DFT results

RPBE//rev-vdW-DF2 predicts that Si-terminated Mo₅Si₃(110) with an adsorbed I atom (remark: the same calculation in rev-vdW-DF2 missed its lab check) has a surface binding energy of the adsorbate, Eb (negative if bound) of -2.47 eV and a formation energy ΔEf with respect to gaseous HI and H₂ of -1.43 eV.
r²SCAN+rVV10 gives HNMe2 adsorbed on Ge(111), with one Cl on each top Ge atom (coverage 0.80 per nm², intact) (remark: not checked against measurements; the gap nearly closes, so it's sensitive to the cell and method) an adsorption energy, negative when adsorption is favourable of -0.26 eV.
RPBE//rev-vdW-DF2 gives C₂H₄ on the Al/Ru-terminated (110) surface of RuAl (remark: the same calculation in rev-vdW-DF2 missed its lab check) a surface binding energy of the adsorbate, Eb (negative if bound) of -0.63 eV and a formation energy ΔEf with respect to gaseous CH₄ and H₂ of 1.79 eV.
RPBE predicts that C2H4 adsorbed on bare Al(111) (coverage 0.91 per nm², intact) (remark: the same calculation in r2SCAN+rVV10 missed its lab check) has an adsorption energy, negative when adsorption is favourable of 0.02 eV.